HSE06 hybrid DFT gives Hf1 Mo1 Nb2(110) surface (space group P4/mmm, #123) (9.1 Å film) a density of states within about 0.2 eV of the Fermi energy of 0.679 states/eV per atom.